Calculated properties

crystal	symmetry	system	functional	remark	result	experimental value
V2Se9	C2/c, No. 15	(010) slab, terminated by 3 Se over 2 Se, from the bulk band edges	HSE06	-	ionization potential 5.62 eV	-
CsK2	P63/mmc, No. 194	(0001) slab, terminated by a half layer of K over Cs	r2SCAN	-	work function 1.96 eV	-
2H-aluminum nitride	-	complex formed by a carbon dopant on a nitrogen site and a titanium dopant on an aluminum site (C_N–Ti_Al)	r2SCAN	C_N–Ti_Al(+4) may not be converged	metastable transition level above valence band (+4/+3) -0.52 eV	-
zinc thioaluminate	Fd-3m, No. 227	antisite sulfur on the zinc sublattice (S_Zn), in the growth that favours it most	r²SCAN with HSE06 band edges	-	formation energy with Fermi level in mid gap 1.88 eV	-
Pd2Si	P-62m	dilute P solute	r2SCAN	it replaces Si; with a chemical potential of -1.28 eV for the replaced atom	heat of solution from its element -0.84 eV	-
HfZrO4	Cmmm	interstitial Hf	HSE06	-	transition level above valence band (+4/+3) 3.94 eV; transition level below conduction band (+4/+3) 1.36 eV; transition level above valence band (+3/+2) 3.95 eV; transition level below conduction band (+3/+2) 1.36 eV; transition level above valence band (+2/0) 4.70 eV; transition level below conduction band (+2/0) 0.60 eV	-
IrGe2	C2/m, No. 12	(20-1) slab, terminated by Ge over Ge and Ir	r2SCAN	-	work function 4.76 eV	-
CrAs	P63/mmc	(10-11) surface, ending in Cr over As	r2SCAN	-	work function 3.81 eV	-
BaCo0.5Mg0.5F4	P1, No. 1	random solid solution	r²SCAN+U	-	mixing energy 0.6 meV/atom; interaction parameter 0.014 eV per shared site; net spin moment 0.00 μB/atom; density 4.79 g/cm³; volume above Vegard's law 0.1 %	-
Ti2.25Zr0.75Si	P42/n, No. 86	random solid solution	r2SCAN	-	volume 17.5 Å³/atom	-
manganese metal	I-43m, No. 217	(110) slab, terminated by 2 Mn over 2 Mn and Mn	r2SCAN	-	work function 4.11 eV	Mn (I-43m): work function = 4.1 eV (photoelectric)
BaGa2O4	P6322	(0001) surface, ending in Ga over 3 O, from the bulk band edges	HSE06	-	electron affinity 2.58 eV	-